First-principles data

r²SCAN+rVV10 run on K2MgI4 in P21/m finished: formation energy per atom = -1.47 eV/atom
HSE06 run on NaCuMgF6 in P312 finished: calculated VBM–CBM gap = 4.27 eV
r2SCAN run on Y5TeS4 in C2/m finished: per-atom electron population of the occupied Y(4d) states = 2.2, per-atom electron population of the occupied Te(5s) states = 1.6, E_F-referenced center of mass of the occupied Te 5s partial DOS = -12.94 eV, per-atom electron population of the occupied Te(5p) states = 4.5, E_F-referenced center of mass of the occupied Te 5p partial DOS = -4.47 eV, per-atom electron population of the occupied S(3p) states = 4.6
r2SCAN run on SrBiNpO6 in P-31c finished: per-atom electron population of the occupied Bi(6s) states = 1.8, DOS-weighted average of E − E_VBM over occupied Bi 6s states = -7.18 eV, per-atom electron population of the occupied Bi(6p) states = 1.2, DOS-weighted average of E − E_VBM over occupied Bi 6p states = -3.38 eV, per-atom electron population of the occupied Np(6d) states = 1.7, DOS-weighted average of E − E_VBM over occupied Np 6d states = -3.24 eV
r²SCAN+rVV10 shifted to the HSE06 gap run on Li3LuBr6 in C2 finished: zero-frequency electronic refractive index = 1.85, high-frequency dielectric constant = 3.42, optical constant n at 589 nm = 1.89, static electronic birefringence = 0.013, birefringence Δn at 589 nm = 0.015, Abbe value = 35
r2SCAN run on LiSn in P2/m finished: product of resistivity and electron mean free path along the least favourable axis = 25.1 ×10⁻¹⁶ Ω m²
r2SCAN run on La2PdPt3Ge4 in P-4m2 finished: atomic volume = 19.4 A^3/atom
r2SCAN run on GdMgCuAs2 in P3m1 finished: mean atoms-in-molecules (AIM) charge on Gd = 1.70 e, mean atoms-in-molecules (AIM) charge on Mg = 1.62 e, mean atoms-in-molecules (AIM) charge on Cu = 0.09 e, mean atoms-in-molecules (AIM) charge on As = -1.71 e
r2SCAN run on Sc6SnSe5 in C2/m, 119Sn Mössbauer spectrum finished: Sn isomer shift relative to CaSnO3 or SnO2 = 1.90 mm/s, quadrupole splitting (QS) at the Sn site = 0.03 mm/s
r2SCAN run on Sc2IrPd in P4/mmm finished: rigidity modulus = 53.4 GPa, Young's modulus E = 143 GPa, Poisson's ratio = 0.34, volumetric mass density = 9.41 g/cm³, K = 150 GPa, universal anisotropic index = 0.53
r2SCAN run on Ac2MgSnO6 in P2_1/c finished: V_zz(Sn) = 0.86 ×10²¹ V/m², asymmetry parameter η of the Sn EFG tensor = 0.95
r2SCAN run on Y6CoSe5 in C2/m finished: d ln μ/d ln V of the magnetic moment μ = -0.90, K = 66.1 GPa
r²SCAN+rVV10 run on CaFeSi in Cmme finished: V_zz(Ca) = 0.15 ×10²¹ V/m², asymmetry parameter η of the Ca EFG tensor = 0.95, modulus of the calcium nuclear quadrupole coupling e²Qq/h = 0.144 MHz, frequency of the uppermost Ca NQR line = 0.028 MHz, V_zz(Fe) = 1.45 ×10²¹ V/m², asymmetry parameter η of the Fe EFG tensor = 0.83
r2SCAN run on CrNi6Au in P4/mmm finished: abs(m_spin) on Cr (SOC) = 2.49 Bohr magnetons, net spin moment with SOC = 2.41 μB per formula unit
r2SCAN run on HfRh5Ge in P4/mmm finished: interband ε_2 at 3 eV = 16, interband ε_2 at 5 eV = 9.8
r2SCAN run on AmPN3 in C222_1 finished: plasma frequency = 0.33 eV, √⟨v_F²⟩ = 0.88 ×10⁵ m/s, ρ·λ = 445 ×10⁻¹⁶ Ω m², lowest plasma frequency ω_p = 0.19 eV, highest plasma frequency ω_p in any direction = 0.38 eV, resistivity–mean free path product along the best axis = 327 ×10⁻¹⁶ Ω m²
r²SCAN+U run on NiGe(BO3)2 in R-3 finished: valence band edge splitting ΔE_v between spin channels = 0.13 eV, fully spin-polarised energy range at the bottom of the conduction band = 0.56 eV
r²SCAN+U run on Sr2ErMoO6 in P21/c finished: stiffness matrix element C46 = -3.6 GPa
r2SCAN run on Y12Ru6Bi in Im-3 finished: distance between nearest ruthenium atoms = 2.40 Å, d_NN(Y–Ru) = 2.68 Å, d_NN(Y–Bi) = 3.55 Å
r²SCAN+rVV10 run on Cd3PI2Br in Pm finished: d_NN(Cd–P) = 2.46 Å, d_NN(Cd–Br) = 2.79 Å, d_NN(Cd–I) = 2.80 Å
HSE06 run on double perovskite Sr2ScSbO6 in P2_1/c finished: calculated VBM–CBM gap = 5.71 eV
r2SCAN run on Sr2Pd3AuAs4 in P-4m2 finished: rigidity modulus = 30.3 GPa, Young's modulus E = 82.1 GPa, Poisson's ratio = 0.35, volumetric mass density = 8.06 g/cm³, K = 91.9 GPa, universal anisotropic index = 0.33
r2SCAN run on TaCo3In2 in P4/mmm finished: bulk modulus B_0 = 152 GPa
r2SCAN run on Hf3PN6 in Cmc21 finished: d_NN(P–N) = 1.62 Å, d_NN(Hf–N) = 2.11 Å